DFT results

| Crystal | System | Theory | Remark | Result |
|---|---|---|---|---|
| α-cristobalite SiO2(101) with 4.9 single silanols per nm² | C atom (bonded to 3 H and Al; one of 4 alike) of intact adsorbed [AlMe2Cl]2, coverage 0.61 per nm² | r²SCAN ΔSCF on r²SCAN+rVV10 geometries | its lab check passed, but had no case like this; partly dissociated, with a bond stretched by over 18% | C 1s BE (vs. E_vac of the adsorbate-free surface, one-point calibration to experiment) 288.82 eV |
| bare (1̄11) surface of monoclinic HfO₂ | C atom (bonded to 3 H and Al, and to Hf of the surface) of intact adsorbed AlMe2(OiPr), adsorption density 0.76 nm⁻² | HSE06 ΔSCF on r²SCAN+rVV10 geometries | its lab check passed, but had no case like this | C 1s BE (vs. E_vac of the adsorbate-free surface, one-point calibration to experiment) 288.80 eV |
| clean (0001)-oriented α-Al₂O₃ surface | C atom (in C6H16NSi; bonded to H, N and 2 C; one of 2 alike) of the adsorbed product of the step SiH3* → SiH2* + H* (earlier: SiH3(NiPr2) dissociates at its bond to NiPr2), adsorption density 0.73 nm⁻² | r²SCAN ΔSCF on r²SCAN+rVV10 geometries | its lab check passed, but had no case like this; the product may have lower forms | C 1s BE (vs. E_vac of the adsorbate-free surface, one-point calibration to experiment) 290.22 eV |
| clean Cu(111) | C atom (bonded to 4 Cl) of intact adsorbed CCl4, adsorption density 1.14 nm⁻² | r²SCAN ΔSCF on r²SCAN+rVV10 geometries | its lab check passed, but had no case like this; at best metastable, as a reacted form is lower | EB(C 1s) (EF = 0, calibrated to one experimental line) 288.45 eV |